| crystal | space group | functional | electrons per atom (filled shells, Ba 5p) | band centre from the Fermi level (filled shells, Ba 5p) [eV] | electrons per atom (filled shells, Cu 3d) | band centre from the Fermi level (filled shells, Cu 3d) [eV] | electrons per atom (filled shells, Bi 6s) | band centre from the Fermi level (filled shells, Bi 6s) [eV] |
|---|---|---|---|---|---|---|---|---|
| BaCuBi | P-6m2 | r2SCAN+rVV10 | 6.0 | -14.27 | 9.9 | -3.08 | 1.8 | -11.06 |